Q: What does HSE06 give for Ca(Hf)-C(O) in m-hafnium(IV) oxide (charge 0, spin 1, on the O site with 3 Hf at a mean 2.08 Å, about C1 symmetry, nucleus: Ca with 6 O at 2.16 to 2.36 Å and 1 C at 2.42 Å, part of the defect, 2.42 Å from the atom with the most spin)?
A: The calcium-43 NQCC is -2.82 MHz, the asymmetry parameter of the electric-field-gradient (EFG) tensor is 0.62, the N↑ − N↓ in the atom's Voronoi cell is 0.040 electrons, the p contribution to the site's PAW-sphere spin magnetisation is 0.003 electrons and the integrated d spin density inside the atomic PAW sphere is 0.023 electrons.